Computed values

Task: estimate the TPSS result for CuMoO4 [C2/c] (remark: doubtful: it includes the strain energy of another functional's geometry).
Answer: formation energy -1.41 eV per atom
Experiment gives CuMoO4 (P-1) a formation enthalpy of -1.63 eV/atom (298 K).

Task: estimate the TM result for Na₃SF [No. 221].
Answer: calculated smallest direct gap 2.847 eV